Simulation summary

Task: estimate the r2SCAN result for the point defect Cl$_\text{O}$ in monoclinic ZrO$_2$ (space group #14) (on the O site with 3 Zr neighbours at a mean 2.09 Å, net spin 0 μB at charge +3 and 1 μB at charge +2, in a metastable form at charge +2) (remark: it has rearranged away from the named sites; the same atoms are lower as another defect; one charge is never the lowest (negative U); one vibration describes it poorly; one charge would lose its carrier to a band; from an extrapolated curve; such barriers missed their lab check, and real ones can be far lower).
Answer: classical capture barrier from the configuration-coordinate curves (electron capture at charge +3) 0.11 eV and Marcus capture barrier (electron capture at charge +3) 0.31 eV

Q: What does r2SCAN give for Be on Ga's site next to Mg on Ga's site in wurtzite GaN (space group P63mc) (net spin 0 μB at charge 0 and 1 μB at charge -1) (remark: one charge is never the lowest (negative U); the spin is unsure; one vibration describes it poorly; one charge would lose its carrier to a band; from an extrapolated curve; such barriers missed their lab check, and real ones can be far lower)?
A: The classical capture barrier from the configuration-coordinate curves (electron capture at charge 0) is 0.04 eV.

Q: What does HSE06 give for the V$_\text{O}$–C$_\text{O}$ center in α-Al$_2$O$_3$ (space group #167) (net spin 1 μB at charge +3 and 0 μB at charge +2) (remark: it has rearranged away from the named sites; one charge is never the lowest (negative U); such barriers missed their lab check, and real ones can be far lower)?
A: The classical capture barrier from the configuration-coordinate curves (hole capture at charge +2) is 0.08 eV and the Marcus capture barrier (hole capture at charge +2) is 0.06 eV.

Q: What does HSE06 give for the O$_\text{N}$–B$_\text{Si}$ center in β-Si$_3$N$_4$ (on the N site with 3 Si neighbours at a mean 1.74 Å, net spin 1 μB at charge -1 and 0 μB at charge -2, in a metastable form at charge -1) (remark: one charge is never the lowest (negative U); the pair isn't bound at some charges; from an extrapolated curve; such barriers missed their lab check, and real ones can be far lower)?
A: The classical capture barrier from the configuration-coordinate curves (hole capture at charge -2) is 1.29 eV.

Task: estimate the HSE06 result for the point defect Sn$_\text{Y}$ in bixbyite Y$_2$O$_3$ (on the Y site with 6 O neighbours at a mean 2.28 Å, net spin 1 μB at charge 0 and 0 μB at charge -1) (remark: one charge is never the lowest (negative U); such barriers missed their lab check, and real ones can be far lower).
Answer: classical capture barrier from the configuration-coordinate curves (electron capture at charge 0) 0.15 eV and Marcus capture barrier (electron capture at charge 0) 0.10 eV

Q: What does r2SCAN give for the V$_\text{Zn}$–N$_\text{O}$ center in wurtzite ZnO (net spin 0 μB at charge +3 and 1 μB at charge +2, in a metastable form at charge +2) (remark: it has rearranged away from the named sites; the same atoms are lower as another defect; one charge is never the lowest (negative U); such barriers missed their lab check, and real ones can be far lower)?
A: The classical capture barrier from the configuration-coordinate curves (hole capture at charge +2) is 0.13 eV.

Q: What does r2SCAN give for the point defect N$_\text{O}$ in anatase (TiO$_2$) (net spin 1 μB at charge +2 and 0 μB at charge +1, in a metastable form at charge +2) (remark: one charge is never the lowest (negative U); the host also self-traps holes; from an extrapolated curve; such barriers missed their lab check, and real ones can be far lower)?
A: The classical capture barrier from the configuration-coordinate curves (hole capture at charge +1) is 0.05 eV.

Q: What does HSE06 give for the H$_\text{i}$–V$_\text{Si}$ center in 4H-SiC (on the quasi-cubic site of Si, net spin 1 μB at charge -2 and 0 μB at charge -3) (remark: the carrier changes its orbital on the way; such barriers missed their lab check, and real ones can be far lower)?
A: The classical capture barrier from the configuration-coordinate curves (electron capture at charge -2) is 0.01 eV and the Marcus capture barrier (electron capture at charge -2) is 0.02 eV.

Task: estimate the DD-r2SCAN result for the V$_\text{O}$–V$_\text{Hf}$ center in m-HfO$_2$ (on the O site with 3 Hf neighbours at a mean 2.08 Å, net spin 1 μB at charge -1 and 0 μB at charge -2) (remark: one charge is never the lowest (negative U); the carrier changes its orbital on the way; the host also self-traps holes; from an extrapolated curve; such barriers missed their lab check, and real ones can be far lower).
Answer: classical capture barrier from the configuration-coordinate curves (hole capture at charge -2) 0.04 eV

Task: estimate the HISS result for the V$_\text{Ga}$–S$_\text{O}$ center in beta-Ga$_2$O$_3$ (space group #12) (on the Ga site with 4 O neighbours at a mean 1.84 Å and the O site with 3 Ga neighbours at a mean 1.87 Å, net spin 1 μB at charge +2 and 0 μB at charge +1, in a metastable form at charge +1) (remark: it has rearranged away from the named sites; one charge is never the lowest (negative U); the same atoms are lower as another defect; the host also self-traps holes; such barriers missed their lab check, and real ones can be far lower).
Answer: classical capture barrier from the configuration-coordinate curves (hole capture at charge +1) 0.84 eV and Marcus capture barrier (hole capture at charge +1) 0.58 eV

Task: estimate the HSE06 result for the H$_\text{i}$–Zr$_\text{Si}$ center in alpha-quartz SiO$_2$ (net spin 0 μB at charge +1 and 1 μB at charge 0) (remark: one charge is never the lowest (negative U); from an extrapolated curve; such barriers missed their lab check, and real ones can be far lower).
Answer: classical capture barrier from the configuration-coordinate curves (electron capture at charge +1) 0.14 eV

Q: What does HISS give for the O$_\text{i}$–In$_\text{Si}$ center in c-Si (net spin 1 μB at charge 0 and 0 μB at charge -1) (remark: the pair isn't bound at some charges; one vibration describes it poorly; from an extrapolated curve; such barriers missed their lab check, and real ones can be far lower)?
A: The classical capture barrier from the configuration-coordinate curves (hole capture at charge -1) is 0.07 eV.

Task: estimate the DD-r2SCAN result for the point defect Zn$_\text{Hf}$ in HfZrO$_4$ (space group #7) (net spin 0 μB at charge 0 and 1 μB at charge -1) (remark: a lower electronic state was found; one charge is never the lowest (negative U); one vibration describes it poorly; the carrier changes its orbital on the way; from an extrapolated curve; such barriers missed their lab check, and real ones can be far lower).
Answer: classical capture barrier from the configuration-coordinate curves (electron capture at charge 0) 0.00 eV

Q: What does DD-r2SCAN give for Au on Al's site in wurtzite AlN (space group P63mc) (net spin 3 μB at charge +1 and 2 μB at charge 0) (remark: such barriers missed their lab check, and real ones can be far lower)?
A: The classical capture barrier from the configuration-coordinate curves (hole capture at charge 0) is 0.56 eV and the Marcus capture barrier (hole capture at charge 0) is 0.56 eV.

Q: What does r2SCAN give for the point defect Mo$_\text{Ga}$ in zinc-blende GaAs (space group #216) (net spin 2 μB at charge +1 and 1 μB at charge 0) (remark: the spin is unsure; such barriers missed their lab check, and real ones can be far lower)?
A: The classical capture barrier from the configuration-coordinate curves (electron capture at charge +1) is 0.15 eV, the Marcus capture barrier (electron capture at charge +1) is 0.15 eV, the classical capture barrier from the configuration-coordinate curves (hole capture at charge 0) is 1.63 eV and the Marcus capture barrier (hole capture at charge 0) is 1.44 eV.

Task: estimate the HISS result for the point defect C$_\text{La}$ in A-type La$_2$O$_3$ (net spin 1 μB at charge 0 and 0 μB at charge -1, in a metastable form at charge 0) (remark: it has rearranged away from the named sites; one charge is never the lowest (negative U); one vibration describes it poorly; the host also self-traps holes; such barriers missed their lab check, and real ones can be far lower).
Answer: classical capture barrier from the configuration-coordinate curves (hole capture at charge -1) 0.27 eV and Marcus capture barrier (hole capture at charge -1) 0.15 eV

Task: estimate the HISS result for Ga on Sn's site in rutile SnO2 (space group P42/mnm) (net spin 2 μB at charge +1 and 1 μB at charge 0, in a metastable form at charge 0) (remark: such barriers missed their lab check, and real ones can be far lower).
Answer: classical capture barrier from the configuration-coordinate curves (electron capture at charge +1) 0.38 eV, Marcus capture barrier (electron capture at charge +1) 0.38 eV, classical capture barrier from the configuration-coordinate curves (hole capture at charge 0) 0.02 eV and Marcus capture barrier (hole capture at charge 0) 0.02 eV